1. CaCd2P2 in P-3m1, +2% biaxial strain in the (0001) plane: GLLB-SC electron effective mass 0.21 m0
2. CaCO3 in Pnma, +0.8% biaxial strain in the (001) plane: PBE electron effective mass 1.43 m0